Computed values

LAK gives LaBiS₃(112̄0) surface [P3m1] (9.2 Å slab) a conduction band minimum below the vacuum level of 3.02 eV. LDA predicts that a 2D sheet of WMoTe₄ [Cm] (1 layer thick) has a conduction band minimum below the vacuum level of 4.02 eV. GGA-PBEsol gives the (11-20) surface of ZnSnTe3 [R3m] (6.3 Å film) a conduction band minimum below the vacuum level of 4.99 eV. As measured, SnO2 (P42/mnm) has an electron affinity of 4.8 eV. GGA-PBEsol gives rutile stannic oxide(100) surface [P4₂/mnm] (9.7 Å slab) a conduction band minimum below the vacuum level of 6.61 eV. GGA-PBE gives a sheet of InTe a conduction band minimum below the vacuum level of 4.03 eV. HSE06@PBE gives a sheet of W2MoS6 [Cm] (2 layers) (remark: doubtful) a conduction band minimum below the vacuum level of 3.66 eV. PBE0@PBE predicts that Ga₂PAs(112̄0) surface [P3m1] (5.9 Å slab) has a conduction band minimum below the vacuum level of 3.98 eV. r²SCAN gives zincblende aluminium phosphide(110) surface [F4̄3m] (7.7 Å slab) a conduction band minimum below the vacuum level of 4.36 eV.